{"formula": "tetragonal LaMoSbO6", "sg": "P-42_1m, tetragonal", "xc": "HSE06 hybrid DFT", "calculated minimum direct band gap [eV]": 4.18}